According to r2SCAN meta-GGA, the 193Ir Mössbauer spectrum of Ir2La5Ge (No. 140) has an isomer shift against Ir metal (Ir) of 2.57 mm/s.

According to r2SCAN meta-GGA, InZr4Mg (No. 65) has a colour CIELAB (L*) of 79, a colour CIELAB (a*) of -2, a colour CIELAB (b*) of 2 and a colour CIELAB (C*) of 3.

At the r2SCAN meta-GGA level, CrNi7As2Te2 (I4/mmm) shows a states at Fermi level with spin-orbit coupling of 0.90 per eV per atom.

At the r2SCAN meta-GGA level, TiIrSi (Pnma) shows a field gradient Vzz (Ti) of -1.79 ×10²¹ V/m², a field gradient's asymmetry (Ti) of 0.40, a quadrupole coupling size (Ti) of 10.7 MHz, a highest NQR line (Ti) of 2.25 MHz, a field gradient Vzz (Si) of 1.42 ×10²¹ V/m² and a field gradient's asymmetry (Si) of 0.28.

At the r2SCAN meta-GGA level, Ag2GeSbS4 (No. 31) shows a formation energy of -0.17 eV/atom.

According to r2SCAN meta-GGA, Mg2GeO4 (Pnma) has an electrons per atom (filled shells, Ge 4s) of 0.5, a band centre from the valence band top (filled shells, Ge 4s) of -6.38 eV, an electrons per atom (filled shells, Ge 4p) of 1.0, a band centre from the valence band top (filled shells, Ge 4p) of -3.59 eV, an electrons per atom (filled shells, O 2p) of 5.2 and a band centre from the valence band top (filled shells, O 2p) of -1.93 eV.

According to r2SCAN+rVV10, C12H12O6P2Pb (No. 15) has a mean electron effective mass of 8.70 m_e.

According to r2SCAN+rVV10 shifted to the HSE06 gap, Sn2K2RbBr7 (No. 44) has a refractive index at long wavelengths of 2.04, an electronic permittivity of 4.16, a refractive index at 589 nm of 2.30, a birefringence at long wavelengths of 0.257, a birefringence at 589 nm of 0.642 and an onset of direct absorption at 1 per μm of 2.31 eV.

According to r2SCAN+rVV10, GeS (germanium monosulfide) (No. 63) has a field gradient Vzz (Ge) of -12.5 ×10²¹ V/m², a field gradient's asymmetry (Ge) of 0.02, a quadrupole coupling size (Ge) of 59.1 MHz, a highest NQR line (Ge) of 9.85 MHz, a field gradient Vzz (S) of -0.098 ×10²¹ V/m² and a field gradient's asymmetry (S) of 0.66.

According to r2SCAN+U, Ni7Ba2F18 (No. 2) has an elastic constant (C11) of 138 GPa, an elastic constant (C12) of 63.2 GPa, an elastic constant (C13) of 59.0 GPa, an elastic constant (C22) of 141 GPa, an elastic constant (C23) of 60.0 GPa and an elastic constant (C33) of 120 GPa.

At the r2SCAN+rVV10 level, Sr3Cu2Cd2Sb4 (P-3m1) shows a theoretical band gap of 0.38 eV.

At the r2SCAN meta-GGA level, Ba12Zn6In (Im-3) shows a volume of 42.7 Å³/atom.

At the r2SCAN meta-GGA level, Ir3PuB2 (No. 191) shows an elastic constant (C11) of 436 GPa, an elastic constant (C12) of 164 GPa, an elastic constant (C13) of 165 GPa, an elastic constant (C33) of 501 GPa and an elastic constant (C44) of 150 GPa.

According to r2SCAN meta-GGA, Au2CoSc5 (No. 55) has a reflectance (450 nm) of 46 %, a reflectance (550 nm) of 50 %, a reflectance (633 nm) of 52 % and a reflectance (650 nm) of 52 %.

According to HSE06 hybrid DFT, orthorhombic perovskite CoCaO3 has a sizes of the largest moments within atomic spheres (Co) of 2.35 μB and a sizes of the largest moments within atomic spheres (O) of 0.15 μB.

According to r2SCAN meta-GGA, Ga4Pt4Rh5 (No. 87) has a states at Fermi level with spin-orbit coupling of 0.80 per eV per atom.

According to r2SCAN+rVV10, SrK6Br8 (No. 225) has an electron density of states mass of 0.39 m_e, an effective density of conduction states at 300 K of 6.2e+18 per cm³, a distance to the next conduction band of 0.91 eV, a hole mass of 4.7 m_e, a hole density of states mass of 7.8 m_e and an effective density of valence states at 300 K of 5.5e+20 per cm³.

According to r2SCAN meta-GGA, GaCuPdMn (No. 216) has a mean Bader charge (Mn) of 0.80 e, a mean Bader charge (Pd) of -0.87 e, a mean Bader charge (Cu) of -0.19 e and a mean Bader charge (Ga) of 0.27 e.

According to r2SCAN meta-GGA, Ag8Te3Se (No. 1) has a field gradient Vzz (Se) of 5.45 ×10²¹ V/m² and a field gradient's asymmetry (Se) of 0.81.

At the r2SCAN meta-GGA level, Pd5ScLaSi2 (No. 123) shows a mean Bader basin volume (La) of 18.3 Å³, a mean Bader basin volume (Sc) of 11.9 Å³, a mean Bader basin volume (Pd) of 19.2 Å³ and a mean Bader basin volume (Si) of 14.6 Å³.

At the r2SCAN meta-GGA level, Rh3YSiB (No. 187) shows a nearest neighbours (Rh–B) of 2.27 Å, a nearest neighbours (Rh–Si) of 2.36 Å and a nearest neighbours (Y–B) of 3.16 Å.

At the r2SCAN meta-GGA level, Zr6TiBi2 (P-62m) shows a formation energy of -0.29 eV/atom.

At the r2SCAN+U level, K3MnO4 (potassium hypomanganate) (No. 198) shows a theoretical least direct gap of 2.35 eV.

According to r2SCAN meta-GGA, Mn5SiP2 (No. 71) has an interband ε2 (3 eV) of 12 and an interband ε2 (5 eV) of 8.5.

According to r2SCAN meta-GGA, AuTa5 (No. 65) has an elastic constant (C11) of 256 GPa, an elastic constant (C12) of 186 GPa, an elastic constant (C13) of 191 GPa, an elastic constant (C22) of 320 GPa, an elastic constant (C23) of 134 GPa and an elastic constant (C33) of 286 GPa.

At the r2SCAN meta-GGA level, PdFe4Ta (No. 216) shows a site moments (Ta) of -0.70 μB, a site moments (Fe) of 2.57 μB and a site moments (Pd) of 0.21 μB.

According to r2SCAN+U shifted to the HSE06 gap, NiV2O6 (nickel metavanadate) (No. 15) has a refractive index at long wavelengths of 2.14, an electronic permittivity of 4.58, a refractive index at 589 nm of 2.23, a birefringence at long wavelengths of 0.142, a birefringence at 589 nm of 0.155 and a Abbe number of 16.

At the r2SCAN meta-GGA level, CdNa6Ge2 (No. 12) shows a mean Bader basin volume (Na) of 12.2 Å³, a mean Bader basin volume (Cd) of 40.3 Å³ and a mean Bader basin volume (Ge) of 60.5 Å³.

At the r2SCAN+U level, CrRbCs2O4 (No. 5) shows a field gradient Vzz (Cs) of 13.5 ×10²¹ V/m², a field gradient's asymmetry (Cs) of 0.77, a quadrupole coupling size (Cs) of 1.12 MHz, a highest NQR line (Cs) of 0.224 MHz, a field gradient Vzz (Rb) of -3.99 ×10²¹ V/m² and a field gradient's asymmetry (Rb) of 0.05.

At the r2SCAN+rVV10 level, C2H4O2N2 (P21/c) shows an elastic constant (C44) of 29.2 GPa, an elastic constant (C55) of 15.7 GPa, an elastic constant (C66) of 11.4 GPa, an elastic constant (C15) of 3.6 GPa, an elastic constant (C25) of 4.2 GPa and an elastic constant (C35) of 25.3 GPa.

According to r2SCAN meta-GGA, TcEuSrH6 (No. 216) has a net magnetic moment of 0.67 μB/atom.

According to r2SCAN+U+rVV10, WRbBr6 (No. 15) has a mean Bader basin volume (Rb) of 28.6 Å³, a mean Bader basin volume (W) of 13.2 Å³ and a mean Bader basin volume (Br) of 34.2 Å³.